DFT results

Compound  Space group  System  Theory  Remark  Magnetic moment [μB per atom]
Mg2CdPr  Fm-3m  -  PBEsol  -  0.61
L12 MnNi3  Pm-3m  (111) surface, 8.1 Å film  LDA  -  1.15
NdB6  Pm-3m  -  r²SCAN  -  0.48
FeMo2Ni2  C2/m  -  PBE  not the ground state  0.40
CsCrP2Te7  C2  -  PW91  -  0.27
Heusler TiCo2Sn(110) surface  -  4.2 Å thick layer  PBEsol  -  0.00
L12 AlFe3  Pm-3m  (111) surface, 6.2 Å film  PBEsol  -  1.58
Fe3PtPdNi(010) surface  Amm2  5.5 Å thick layer  PBEsol  -  1.75
MgTiCu2(110) surface  P4/mmm  6.6 Å thick layer  PBE  doubtful  0.19
MoPtS3Se  Pm  two-dimensional crystal, 3 monolayers  rVV10  -  0.00
FeNiCu  P3m1  -  r²SCAN  -  1.14
RhCu(11-20) surface  P-6m2  8.0 Å thick layer  LDA  doubtful  0.00
Mn2NiAu  P4/mmm  -  PBEsol  -  2.11
Ti3VO8  C2/m  -  HSE06  -  0.08
C1b NiMnSb(110) surface  -  6.2 Å thick layer  r²SCAN  -  1.34
Sr3CaSc2Ru2O12  R3  -  PBE  -  0.30